Formula; Case; Method; Remark; Fermi contact term of the ⁶⁹Ga nucleus [MHz]; ⁶⁹Ga principal hyperfine coupling (smallest in magnitude) [MHz]; Intermediate-magnitude principal value of the ⁶⁹Ga hyperfine tensor [MHz]; Largest-magnitude principal value of the ⁶⁹Ga hyperfine tensor [MHz]
InGaZnO4 with an amorphous structure; "Ga atom (neighbours O at 1.86, 1.90, 1.91 and 1.94 Å; nearest metal Zn at 2.94 Å; 2.05 Å from the defect) at an O vacancy (charge +1; the missing O was bonded to 2 In and 2 Ga; nearest metals In at 2.0 Å, Ga at 2.1 Å, Ga at 2.3 Å, In at 2.6 Å and Zn at 2.9 Å)"; HSE06 on r2SCAN geometries; "not checked against measurements; a learned potential made the glass; it may ionize in a larger cell; this method's Ga and In couplings were 30 to 70% too small in two measured radicals; the isotropic part lacks core polarization; this form is never the stable one in HSE06"; 280; 256; 259; 324
amorphous Ga-Zn mixed oxide with a molar Ga-to-Zn ratio of 5:1; "Ga atom (neighbours O at 1.84, 1.86, 1.86 and 1.97 Å; nearest metal Ga at 2.85 Å; 4.83 Å from the defect) at an O vacancy (charge +1; the missing O was bonded to 3 Ga; nearest metals Ga at 1.8 Å, Ga at 2.1 Å, Ga at 2.6 Å, Ga at 3.1 Å and Ga at 3.1 Å)"; HSE06 on r2SCAN geometries; "not checked against measurements; a learned potential made the glass; this method's Ga and In couplings were 30 to 70% too small in two measured radicals; the isotropic part lacks core polarization; this form is never the stable one in HSE06"; 17.4; 15.6; 16.1; 20.5
Ga2O3 with an amorphous structure; "Ga atom (neighbours O at 1.82, 1.84, 1.89 and 1.91 Å; H at 1.79 Å; nearest metal Ga at 3.05 Å; 1.79 Å from the defect) at interstitial H (charge 0; as H on metal; nearest metals Ga at 1.8 Å, Ga at 2.5 Å, Ga at 2.5 Å, Ga at 2.8 Å and Ga at 3.0 Å)"; DFT (r2SCAN); "a learned potential made the glass; this method's Ga and In couplings were 30 to 70% too small in two measured radicals; the isotropic part lacks core polarization; this form is never the stable one in HSE06"; -185; -152; -198; -204
amorphous Ga-Zn oxide (Ga:Zn = 1:1); "Ga atom (neighbours O at 1.82, 1.84, 1.84 and 1.95 Å; nearest metal Ga at 2.89 Å; 3.9 Å from the defect) at an O vacancy (charge +1; the missing O was bonded to 2 Ga and 1 Zn; nearest metals Ga at 1.8 Å, Zn at 2.0 Å, Ga at 2.7 Å, Ga at 3.5 Å and Ga at 3.6 Å)"; HSE06 on r2SCAN geometries; "not checked against measurements; a learned potential made the glass; this method's Ga and In couplings were 30 to 70% too small in two measured radicals; the isotropic part lacks core polarization; this form is never the stable one in HSE06"; 18.2; 17.5; 18.3; 18.8